DFT results

crystal  space group  system  theory  remark  E_f(q = +2, EF = E_VBM) [eV]
ScVO2(SeO3)2  P2_1/c, #14  scandium interstitial, under the most favorable growth conditions for the defect  r2SCAN with HSE06 band edges  further charges may be stable  -0.28
Ba2Bi2O7  Imma, #74  barium interstitial, chemical potential limit: equilibrium with host decomposition phases  r2SCAN with HSE06 band edges  further charges may be stable  1.21